First-principles data

compound  system  method  combined IAO charge of all outer-sphere H2O molecules [e]
aqueous [B(C3H2O4)(OH)2]⁻  tetrahedral, singlet, ligand bound by 2 carboxyl O; ligand, in any protonation state: malonate  ωB97M-V/SMD//B3LYP-D4 with 12 explicit outer waters  -0.22